crystal; symmetry; system; theory; remark; result
orthorhombic C3H9F6N3O2V2(010) surface; #17; 2 H termination above HC2 (out of H4C2), half a layer of H, half a layer of N, half a layer of H, 2 N, 3 H (out of H4C2), 2 F, C and 2 F, from the bulk band edges; HSE06; -; electron affinity 0.68 eV
monoclinic ZrO2; P21/c; C on O's site next to Sc on Zr's site; r2SCAN; -; transition level above valence band (+1/-3) 2.58 eV
3C-SiC; #216; B_C-B_C associate; HSE06; shallow levels aren't counted; "highest stable charge 1 e; lowest stable charge -2 e"
β-Cs2SO4; -; V_O, site 4c at 0.44 0.25 0.59; r2SCAN with HSE06 band edges; "further charges may be stable; From another starting structure this defect rearranged the whole cell, so a lower form exists, its energies are upper limits, and its levels may be wrong"; "zero phonon line (electron capture at charge +1) 5.17 eV; relaxation energy (electron capture at charge +1) 1.70 eV; mean phonon energy (electron capture at charge +1) 88 meV; classical barrier to nonradiative capture (electron capture at charge +1) 1.77 eV; emission peak if radiative (electron capture at charge +1) 3.47 eV; emission width at 300 K (electron capture at charge +1) 0.94 eV"